DFT results

According to LDA, Sn2Pb2GeSTe4 (Imm2) has a calculated band gap of 0.54 eV. At the SevenNet-l3i5 (machine-learned potential) level, BaCuO2 (barium cuprate) (No. 129) shows a lowest optical phonon at the zone centre (negative if imaginary) of -78.07 cm⁻¹. At the PBEsol level, Ge2Hg2SSe (No. 11) shows a reflectance at 589 nm of 58.27 %, a refractive index at 589 nm of 3.947, an extinction coefficient at 589 nm of 3.655, a refractive index at 193 nm of 0.923 and an extinction coefficient at 193 nm of 1.876. At the TM level, Cu2Se6Te (No. 162) (at the lattice parameters of Pd2TeSe6) shows a calculated band gap of 0.00 eV. According to HSE06, F6PbRbRh (No. 216) (pressurized to 2 GPa) has a calculated smallest direct gap of 4.187 eV. According to r2SCAN, AgAuNi2W2 (No. 74) has a formation energy of 0.09 eV/atom. According to r2SCAN, MgIn2O4 (magnesium indium oxide) (No. 64) has a formation energy of -2.04 eV/atom. At the r2SCAN level, Al2Ga2N7Sc3 (No. 160) shows a calculated band gap of 1.10 eV. At the HSE06 level, AlGaSSeTe (No. 1) shows an energy relative to the P1 order with 71% unlike pairs of 7.317 meV/atom. At the HSE06+BSE level, double perovskite Cs2F6InK shows a binding energy of the lowest direct exciton of 2.136 eV, an energy of the lowest bright exciton of 6.159 eV and a refractive index at 589 nm with excitons of 1.560. According to SevenNet-l3i5 (machine-learned potential), FeLaO6Ru2 (No. 146) (-1.2% equibiaxial strain in (0001)) has an energy relative to the unstrained cell of 1.903 meV/atom and a mean in-plane stress, positive in tension of -1.940 GPa. At the BEEF-vdW level, CuRhF6 (P-3) (remark: doubtful: so small a gap may close between the k-points) shows a calculated band gap of 0.08 eV.